Crystal; Space group; Case; Theory; Remark; Result
[BiF5]²⁻ in aqueous solution; -; distorted square pyramidal, S = 0; B3LYP-D4/C-PCM with no outer waters; -; maximum harmonic vibrational wavenumber 430 1/cm
amorphous 3:1:2 indium-gallium-zinc oxide; -; "Zn atom (bonded to 4 O; 3.65 Å from the defect) at an O vacancy (charge +2; the missing O was bonded to 3 In and 1 Ga; nearest metals Ga at 2.2 Å, In at 2.3 Å, In at 2.4 Å, In at 2.5 Å and Zn at 3.2 Å)"; LAK on r2SCAN geometries; "such values missed their lab check; a learned potential made the glass"; electric quadrupole interaction constant C_Q(⁶⁷Zn) 17.3 MHz
LaSi2 (lanthanum disilicide); I41/amd; C interstitial (C_i); RPBE; not checked against measurements; "relative formation energy of C (most stable site = 0) under extreme La-rich conditions, at which a native defect forms at no energy cost 0.38 eV; relative formation energy of C (most stable site = 0) under extreme Si-rich conditions, at which a native defect forms at no energy cost 0.11 eV; formation energy relative to the most stable C site, at the midpoint of the chemical potential range 0.00 eV"
θ-TaN; P-6m2; W on Ta's site; RPBE; not checked against measurements; "minimum principal component of the elastic dipole tensor (positive = expansive) -3.6 eV; median of the three elastic dipole tensor eigenvalues (positive when the crystal tends to expand) -3.2 eV; highest principal component of the elastic dipole tensor, P_max (positive for expansion of the host) -3.2 eV"
Bi5ZnK6; Pmmn; r2SCAN-relaxed structure, a < c < b; PBEsol; "without dispersion, so weakly bound layers or chains may lie too far apart; its Fermi surface is small, so slight doping could change this greatly"; G/A (ballistic) across (111) 0.0803 ×10¹⁵ S/m²
gaseous Mo(PMe3)2; -; name: bis(trimethylphosphine)molybdenum; PBE0-D3(BJ)//ωB97X-D3(BJ); the singlet is spin-contaminated, so the true gap may differ much; spin-splitting energy E_singlet − E_quintet (no ZPE) 0.47 eV
an isolated pair of neutral Ne and Rh atoms; -; lowest electronic state found; scalar-relativistic r2SCAN; -; "HOMO energy at 0.2 Å -4.85 eV; HOMO energy at 0.25 Å -4.12 eV; HOMO energy at 0.3 Å -4.20 eV; HOMO energy at 0.35 Å -4.66 eV; HOMO energy at 0.4 Å -5.40 eV; HOMO energy at 0.45 Å -4.92 eV"
amorphous InGaZnO4 of low density (5.53 g/cm³); -; "O atom (bonded to 1 In, 1 Ga and 1 Zn; 2.82 Å from the defect) at an O vacancy holding two H (charge 0; as two H on metals; the missing O was bonded to 1 In and 2 Ga; nearest metals Ga at 1.6 Å, In at 2.2 Å, Ga at 2.5 Å, Zn at 2.9 Å and Ga at 3.6 Å)"; r²SCAN; "not checked against measurements; a learned potential made the glass; with the core hole its sign may differ"; "initial-state chemical shift of the O 1s binding energy from its mean in the defect-free film -0.39 eV; defect-induced initial-state shift in the O 1s binding energy of the same atom -0.08 eV"
amorphous In-Ga-Zn oxide (In:Ga:Zn = 3:1:1); -; "14 O atoms (those within 4 Å of the defect) at an O vacancy holding one H (charge +1; as H on metal; the missing O was bonded to 2 In and 1 Zn; nearest metals In at 1.8 Å, Zn at 1.9 Å, In at 2.1 Å, In at 3.3 Å and Zn at 3.4 Å)"; r²SCAN; "not checked against measurements; a learned potential made the glass; includes a lasting rearrangement of the glass; without the cell's charged background, about 0.2 eV higher per unit of positive charge"; mean initial-state ΔEB(O 1s) relative to the same atoms with no defect 0.02 eV
Ni2Al3; P-3m1; antisite disorder, long-range order parameter 0.90, where 1 is ordered and 0 random, atoms at rest, averaged over directions; r2SCAN + Kubo-Greenwood on PBEsol geometries; not checked against measurements; electrical resistivity in the T → 0 limit 43.1 micro-ohm cm
a free-standing (010) film of 2 cation layers cut from polar orthorhombic (Pca21) HfO2; -; polar axis c, with 2 H2O taken up on each face per 26 Å² cell; HSE06 on r2SCAN+rVV10 geometries; "not checked against measurements; sensitive to the arrangement of H; the k-mesh can miss a band edge"; electron affinity from the bulk CBM, averaged over both surfaces 1.63 eV
CH3CHCHC(ads) → CH2CHCHC(ads) + H(ads) on the Mo(110) surface; -; -; rev-vdW-DF2; -; "length of the breaking C-H bond in the transition state 1.53 Å; magnitude of the imaginary frequency at the transition state in the rigid-slab approximation 1049 1/cm; net Bader charge of the adsorbate at the transition state -1.43 e; zero-point vibrational energy correction to the forward reaction barrier -0.14 eV"